θ-Al2O3 (C2/m), F(O)-H(i) complex, charge 0, at a 3-fold site of O, C1 symmetry, atom: the defect's H, with 2 Al as neighbours by r2SCAN => Al–H–Al bond angle 104 °